BaGaTaO5 (barium gallium tantalum oxide) in #15 | DFT-r2SCAN | effective mass of electrons: 0.72 m_e
Ag2Cd2I3Cl3 in #8 | DFT-PBEsol | effective mass of electrons: 0.26 m_e
Cu2SOH2 in Pmn21 | DFT-PBEsol | effective mass of electrons: 0.42 m_e
Li2SiSe3 in #9 | DFT-r2SCAN (remark: doubtful) | effective mass of electrons: 1.24 m_e
K2ScCl5 in P4/mmm | WC (remark: doubtful) | effective mass of electrons: 2.46 m_e
Sc3GaAl2N6 (scandium gallium aluminum nitride) in #156 | r2SCAN+SOC | effective mass of electrons: 1.14 m_e
K2MgZnAu2Se4 in #21 | MS1 | effective mass of electrons: 0.39 m_e
Sc3BiSe4Cl4 in #8 | r2SCAN+D3(BJ) | effective mass of electrons: 0.97 m_e
Na2H2SSe in Pm | rSCAN | effective mass of electrons: 0.33 m_e
Cs2NaTa3O9 (cesium sodium tantalum oxide) in #164 | DFT-PBEsol | effective mass of electrons: 0.43 m_e
Sr2RuTlO6 in Fm-3m | SCAN+rVV10 (remark: not the ground state) | effective mass of electrons: 0.25 m_e
KCaCoH6 in F-43m | DFT-PBEsol | effective mass of electrons: 0.77 m_e